Simulation summary

Formula	Space group	System	Theory	Remark	Distance from the Ba atom to its nearest neighbour, O (charge -2) [Å]	Displacement of the Ba atom from the lattice site (charge -2) [Å]
PbZrO3	Pbam	Ba on Zr's site	HSE06 hybrid DFT	this charge state isn't settled	2.41	0.37